DFT results

Ga₄GeSb₂Te (space group I-42m) / AMSET without the carriers' screening of phonons (r2SCAN's bands fitted to HSE06's, with spin-orbit coupling) / peak power factor with holes at 600 K by AMSET along the best axis 39.2 μW/(cm K²) / conductivity with 10¹⁹ holes per cm³ at 600 K by AMSET 216 S/cm
MgPt3O6 (space group Cmmm) / HSE06 / computed least direct gap 1.41 eV / density 10.60 g/cm³ / energy above competing phases -50 meV/atom
MgSn₂As₂ (magnesium tin arsenide) (space group Cmc2₁), (010) surface plane / r2SCAN+rVV10 / surface energy 0.69 J/m2
NiPtSi2 (space group P21/m), (001) surface, no spin / r2SCAN / work function 4.79 eV